compound, case, theory, remark, quadrupole coupling C_Q of ¹⁷O [MHz]
"amorphous multicomponent oxide with In, Ga and Zn cations in a mole ratio of 1:3:2", "O atom (bonded to 3 Ga; 2.24 Å from the defect) at interstitial H (charge -1; as a hydroxyl; nearest metals Zn at 2.7 Å, Ga at 2.7 Å, Ga at 2.9 Å, In at 2.9 Å and Ga at 3.2 Å)", LAK on r2SCAN geometries, "such values missed their lab check; a learned potential made the glass; metals trap two of the electrons, and in HSE06 such forms are almost never as stable as charge +1", -4.66
amorphous In-Ga-O with In:Ga = 3:1, "O atom (bonded to 3 In; 1.47 Å from the defect) at interstitial H (charge -1; as a hydroxyl; nearest metals In at 2.3 Å, In at 2.4 Å, In at 2.7 Å, In at 2.9 Å and In at 2.9 Å)", HSE06 on r2SCAN geometries, "such values missed their lab check; a learned potential made the glass; metals trap two of the electrons, and in HSE06 such forms are almost never as stable as charge +1", 5.61
"amorphous multicomponent oxide with In, Ga and Zn cations in a mole ratio of 1:1:2", "O atom (bonded to 2 In and 2 Zn; 3.13 Å from the defect) at interstitial H (charge -1; as H on metal; nearest metals Zn at 1.8 Å, Zn at 1.8 Å, Zn at 2.5 Å, Zn at 2.7 Å and In at 3.0 Å)", HSE06 on r2SCAN geometries, such values missed their lab check; a learned potential made the glass; usually not the lowest form at this charge, 1.99
amorphous In-Ga-Zn oxide (In:Ga:Zn = 3:2:1), "O atom (bonded to 1 In and 2 Ga at 1.87 to 2.11 Å), defect-free, quenched sample 5", r2SCAN with semicore states, such values missed their lab check; a learned potential made the glass, 5.68